DFT results

diffusion of the W self-interstitial along the coincidence interface of tetragonal WSi2(110) with Ti-terminated TiN(111), matched at 4:9 surface cells, rotated by 0.2°, TiN strained by 1.2% and 0.4% | RPBE (remark: the same calculation in r2SCAN missed its lab check; an idealized interface; may depend on the cell's width; the defect's lowest form includes an antisite, and might come apart) | ΔE_seg (reference: same defect in bulk WSi₂, negative = segregation favored): -3.63 eV